[DFT-PBEsol] In4 La1 Rh3 (Im3̄m) (remark: doubtful: the cell and its end members may not have kept one structure): energy relative to the composition-weighted average of RhIn and LaIn in their Pm3̄m forms = 515.8 meV per atom
[BEEF-vdW] In4 La3 Rh1 (Im3̄m) (remark: doubtful: the cell and its end members may not have kept one structure): energy relative to the composition-weighted average of RhIn and LaIn in their Pm3̄m forms = 248.9 meV per atom